compound; symmetry; method; real permittivity ε′ at 633 nm; imaginary dielectric function ε2(633 nm)
Zr3Ga5; No. 63; r2SCAN; 5.2; 20